Simulation summary

[revPBE] bcc elemental rubidium: N(E) within ~0.2 eV of EF = 0.883 states/eV per atom, ⟨vF⟩ = 7.387 10⁵ m/s
[LDA] ordered PtGe₀.₅Si₀.₅ (P4/mmm), at the lattice parameters of Ru₂GeSi: N(E) within ~0.2 eV of EF = 0.341 states/eV per atom
[PBEsol] Co3NiIn2 (Amm2): N(E) within ~0.2 eV of EF = 1.351 states/eV per atom, spin polarization near EF = -66.24 %, maximum local spin moment = 1.438 μ_B
[PBE] TaNbMo2P4 (Imm2), +1.6% biaxial strain in the (100) plane, other dimensions held: N(E) within ~0.2 eV of EF = 0.516 states/eV per atom, ΔE vs. the undeformed cell = 11.79 meV/atom, average of the two in-plane principal stresses (tension taken as positive) = 7.725 GPa
[r2SCAN] Mn₃Co₃Sn₂ (Amm2), ε_biax = -3% in the (001) plane: N(E) within ~0.2 eV of EF = 0.535 states/eV per atom, spin polarization near EF = -30.56 %, maximum local spin moment = 3.565 μ_B
[PBEsol] Sr₃Zr₃Co₂Ni₂ (Cm), (100) in-plane biaxial strain of +1%, no out-of-plane cell relaxation: N(E) within ~0.2 eV of EF = 0.977 states/eV per atom, ΔE vs. the undeformed cell = 1.212 meV/atom, average of the two in-plane principal stresses (tension taken as positive) = 1.004 GPa
[PBEsol] Na₂Mg₅Sn₃ (I4/mmm): N(E) within ~0.2 eV of EF = 0.328 states/eV per atom
[PBE+SOC] rock-salt lanthanum monosulphide (Fm3̄m): N(E) within ~0.2 eV of EF = 0.550 states/eV per atom, ⟨vF⟩ = 7.194 10⁵ m/s
[RPBE] NbWO₄ (Cmmm), at p = 2 GPa: N(E) within ~0.2 eV of EF = 0.504 states/eV per atom
[r2SCAN] LaTi₃Si₄ (Pm): N(E) within ~0.2 eV of EF = 0.542 states/eV per atom
[PBE] VW₃ (Cmmm): N(E) within ~0.2 eV of EF = 0.487 states/eV per atom
[PBE] Cs₂AuTlI₆ (P4/mmm), at p = 8 GPa (remark: doubtful): N(E) within ~0.2 eV of EF = 0.170 states/eV per atom
[PBE] CoSe (P63/mmc), -3.6% uniaxial strain along [0001]: N(E) within ~0.2 eV of EF = 0.888 states/eV per atom
[LDA] ZrW₃Si₄ (Pmm2): N(E) within ~0.2 eV of EF = 0.429 states/eV per atom
[PBE] HfTa₃Si₄ (Pmm2), at p = 5 GPa: N(E) within ~0.2 eV of EF = 0.427 states/eV per atom
[rSCAN] Ta (Im-3m): N(E) within ~0.2 eV of EF = 1.262 states/eV per atom, ⟨vF⟩ = 6.176 10⁵ m/s